Calculated properties

orthorhombic Zn2NI (space group Pnma, #62), Te at the I position, 1 of 8 replaced
functional: GW (G₀W₀@r2SCAN)
theoretical largest energy gap near the Fermi level: 1.296 eV
theoretical gap between the highest occupied and lowest unoccupied levels: 1.296 eV

hexagonal ZnTe (space group P6422, #181), Mg at the Zn position, 1 of 12 replaced
functional: hybrid DFT (HSE06)
theoretical largest energy gap near the Fermi level: 1.406 eV
theoretical gap between the highest occupied and lowest unoccupied levels: 1.406 eV
experiment: undoped ZnTe (F-43m): band gap = 2.26 eV (298 K)